Computed values

Pt2Zn (C2/m)
functional: r2SCAN
DOS at the Fermi level (SOC included): 0.54 per eV per atom
cohesive energy per atom with spin-orbit coupling (SOC): 4.33 eV per atom

orthorhombic Ca2Zn5Sn intermetallic (Cmcm)
functional: r2SCAN
DOS at the Fermi level (SOC included): 0.49 per eV per atom

cubic Ti6AuGa intermetallic (Pm-3)
functional: r2SCAN
DOS at the Fermi level (SOC included): 1.01 per eV per atom

hexagonal Mg3Ir intermetallic (P63/mmc)
functional: r2SCAN
DOS at the Fermi level (SOC included): 0.36 per eV per atom
cohesive energy per atom with spin-orbit coupling (SOC): 3.20 eV per atom